Within PET-OMat-S (machine-learned potential), Ta$_3$Te$_4$ [P6$_3$/m] is found to have a shear modulus (Hill average) of 33.22 GPa, a Young's modulus (Hill average) of 84.42 GPa, an elastic constant C11 of 85.66 GPa, an elastic constant C12 of 34.98 GPa, an elastic constant C13 of 51.43 GPa and an elastic constant C33 of 123.1 GPa.

Y3Sc2Sb3 [P63/mcm] was studied in PET-MAD-S 1.6 (machine-learned potential), where its shear modulus (Hill average) equals 40.76 GPa, its Young's modulus (Hill average) equals 101.5 GPa, its elastic constant C11 equals 134.6 GPa, its elastic constant C12 equals 53.66 GPa, its elastic constant C13 equals 24.13 GPa and its elastic constant C33 equals 128.7 GPa.

TlCuS [P4/nmm] was studied in rVV10, where its shear modulus (Hill average) equals 8.89 GPa, its Young's modulus (Hill average) equals 24.61 GPa, its elastic constant C11 equals 62.56 GPa, its elastic constant C12 equals 18.74 GPa, its elastic constant C13 equals 30.96 GPa and its elastic constant C33 equals 36.61 GPa.

Within MACE-MPA-0+D3(BJ) (machine-learned potential), In4Se3S [Pm] is found to have a shear modulus (Hill average) of 17.04 GPa, a Young's modulus (Hill average) of 42.89 GPa and a Poisson's ratio (Hill average) of 0.258.

Cd2Hg2Zn4SeS7 [Pm] was studied in PET-OMAD-S (machine-learned potential), where its shear modulus (Hill average) equals 22.40 GPa, its Young's modulus (Hill average) equals 60.22 GPa, its highest zone-centre vibration of the computed cell equals 328.1 cm⁻¹, its energy of mixing from CdHgZn2S4 and CdHgZn2Se4 in the R3m structure equals 0.246 meV/atom, its Poisson's ratio (Hill average) equals 0.344 and its longitudinal speed of sound in a polycrystal equals 4.132 km/s.

Within PET-OMAD-S (machine-learned potential), HfTa3Pt4Si4 [Pm] is found to have a shear modulus (Hill average) of 77.13 GPa, a Young's modulus (Hill average) of 206.2 GPa, a highest zone-centre vibration of the computed cell of 402.7 cm⁻¹, an energy of mixing from HfPtSi and TaPtSi in the Pnma structure of 0.772 meV/atom, a Poisson's ratio (Hill average) of 0.337 and a longitudinal speed of sound in a polycrystal of 4.601 km/s.

HfCrRuAl [F$\bar{4}$3m] was studied in DFT (r2SCAN), where its shear modulus (Hill average) equals 106.2 GPa, its Young's modulus (Hill average) equals 263.4 GPa, its elastic constant C11 equals 283.9 GPa, its elastic constant C12 equals 111.2 GPa, its elastic constant C44 equals 122.0 GPa and its largest spin moment on one atom equals 3.204 μB.

Hf2MoPd [Fm-3m] was studied in PET-MAD-S 1.6 (machine-learned potential), where its shear modulus (Hill average) equals 85.97 GPa, its Young's modulus (Hill average) equals 217.1 GPa, its elastic constant C11 equals 247.7 GPa, its elastic constant C12 equals 105.0 GPa, its elastic constant C44 equals 97.39 GPa and its Poisson's ratio (Hill average) equals 0.263.

BaCaCu$_8$P$_4$ [C2/m] was studied in PET-OMat-S (machine-learned potential), where its shear modulus (Hill average) equals 27.98 GPa, its Young's modulus (Hill average) equals 73.73 GPa, its highest zone-centre vibration of the computed cell equals 332.0 cm⁻¹, its energy of mixing from BaCu4P2 and CaCu4P2 in the Cmmm structure equals 32.94 meV/atom, its Poisson's ratio (Hill average) equals 0.318 and its longitudinal speed of sound in a polycrystal equals 4.247 km/s.

LaPd5Ag2 [I4/mmm] was studied in MACE-MPA-0 (machine-learned potential), where its shear modulus (Hill average) equals 33.45 GPa, its Young's modulus (Hill average) equals 90.40 GPa, its elastic constant C11 equals 138.4 GPa, its elastic constant C12 equals 74.82 GPa, its elastic constant C13 equals 90.18 GPa and its elastic constant C33 equals 125.1 GPa.

Within PET-OMAD-S (machine-learned potential), LaAuAl$_6$ [P4/mmm] is found to have a shear modulus (Hill average) of 28.73 GPa, a Young's modulus (Hill average) of 76.68 GPa, an elastic constant C11 of 109.6 GPa, an elastic constant C12 of 49.81 GPa, an elastic constant C13 of 66.81 GPa and an elastic constant C33 of 112.2 GPa.

Within PET-MAD-S 1.6 (machine-learned potential), HfTaW2Si4C8 [Cm] is found to have a shear modulus (Hill average) of 103.9 GPa, a Young's modulus (Hill average) of 267.3 GPa, a highest zone-centre vibration of the computed cell of 808.3 cm⁻¹, an energy of mixing from HfWSi2C4 and TaWSi2C4 in the P3m1 structure of -4.017 meV/atom, a Poisson's ratio (Hill average) of 0.286 and a longitudinal speed of sound in a polycrystal of 6.556 km/s.

NaAgC$_2$ [P4/mmm] was studied in PET-OMat-S (machine-learned potential), where its shear modulus (Hill average) equals 17.61 GPa, its Young's modulus (Hill average) equals 45.74 GPa and its Poisson's ratio (Hill average) equals 0.299.

Within PET-OMat-S (machine-learned potential), CaAuInGa [C2/m] is found to have a shear modulus (Hill average) of 27.71 GPa, a Young's modulus (Hill average) of 71.38 GPa, a Poisson's ratio (Hill average) of 0.288, a longitudinal speed of sound in a polycrystal of 3.455 km/s, a transverse speed of sound in a polycrystal of 1.885 km/s and an elastic Debye temperature of 221.9 K.

Cd$_2$Hg$_8$Se$_3$S$_5$Te$_2$ [C2] was studied in Stillinger-Weber (force field), where its shear modulus (Hill average) equals 21.06 GPa, its Young's modulus (Hill average) equals 56.10 GPa, its highest zone-centre vibration of the computed cell equals 342.4 cm⁻¹, its energy of mixing from CdHg4Se4Te and CdHg4S4Te in the I-4m2 structure equals -0.092 meV/atom, its Poisson's ratio (Hill average) equals 0.332 and its longitudinal speed of sound in a polycrystal equals 3.341 km/s.

ScIn$_2$CrO$_6$ [R3] was studied in hybrid DFT (HSE06), where its shear modulus (Hill average) equals 87.62 GPa, its Young's modulus (Hill average) equals 228.2 GPa, its elastic constant C11 equals 333.9 GPa, its elastic constant C12 equals 160.9 GPa, its elastic constant C13 equals 126.1 GPa and its elastic constant C33 equals 258.5 GPa.

Within MACE-MPA-0 (machine-learned potential), BaCu2InSe4 [I-42m] is found to have a shear modulus (Hill average) of 13.71 GPa, a Young's modulus (Hill average) of 37.42 GPa, an elastic constant C11 of 71.82 GPa, an elastic constant C12 of 58.32 GPa, an elastic constant C13 of 32.48 GPa and an elastic constant C33 of 49.09 GPa.

Within SevenNet-0 (machine-learned potential), Y$_5$ZrN$_6$ [C2/m] is found to have a shear modulus (Hill average) of 92.45 GPa, a Young's modulus (Hill average) of 231.8 GPa, a Poisson's ratio (Hill average) of 0.254, a longitudinal speed of sound in a polycrystal of 6.839 km/s, a transverse speed of sound in a polycrystal of 3.930 km/s and an elastic Debye temperature of 535.0 K.

Within rigid-ion Morse (force field), Ca$_3$MgGe$_8$O$_{20}$ [Pm] is found to have a shear modulus (Hill average) of 85.22 GPa, a Young's modulus (Hill average) of 219.3 GPa, a highest zone-centre vibration of the computed cell of 926.0 cm⁻¹, an energy of mixing from CaGe2O5 and MgGe2O5 in the Pbam structure of 2.440 meV/atom, a Poisson's ratio (Hill average) of 0.287 and a longitudinal speed of sound in a polycrystal of 7.565 km/s.

Ni2AlSiGe2 [P1] was studied in SevenNet-l3i5 (machine-learned potential), where its shear modulus (Hill average) equals 38.37 GPa, its Young's modulus (Hill average) equals 104.9 GPa, its highest zone-centre vibration of the computed cell equals 329.1 cm⁻¹, its energy of mixing from Ni2AlGe3 and Ni2AlSi3 in the C2221 structure equals 8.875 meV/atom, its Poisson's ratio (Hill average) equals 0.367 and its longitudinal speed of sound in a polycrystal equals 5.451 km/s.

Within MACE-MPA-0+D3(BJ) (machine-learned potential), Re₂SSeTe₂ [P-1] is found to have a shear modulus (Hill average) of 38.44 GPa, a Young's modulus (Hill average) of 99.55 GPa and a Poisson's ratio (Hill average) of 0.295.

Hf$_2$CrRh [P4/mmm] was studied in MACE-MPA-0 (machine-learned potential), where its shear modulus (Hill average) equals 65.76 GPa, its Young's modulus (Hill average) equals 171.9 GPa, its elastic constant C11 equals 256.7 GPa, its elastic constant C12 equals 103.3 GPa, its elastic constant C13 equals 95.81 GPa and its elastic constant C33 equals 237.4 GPa.

Co$_2$AuSn$_4$ [R$\bar{3}$m] was studied in MACE-MPA-0 (machine-learned potential), where its shear modulus (Hill average) equals 41.23 GPa, its Young's modulus (Hill average) equals 108.6 GPa, its elastic constant C11 equals 147.6 GPa, its elastic constant C12 equals 71.08 GPa, its elastic constant C13 equals 68.48 GPa and its elastic constant C33 equals 182.0 GPa.

Within PET-OMAD-S+D3(BJ) (machine-learned potential), ordered CdSe$_{0.25}$Te$_{0.75}$ [Amm2] is found to have a shear modulus (Hill average) of 12.54 GPa, a Young's modulus (Hill average) of 34.56 GPa, a Poisson's ratio (Hill average) of 0.378, a longitudinal speed of sound in a polycrystal of 3.257 km/s, a transverse speed of sound in a polycrystal of 1.445 km/s and an elastic Debye temperature of 153.7 K.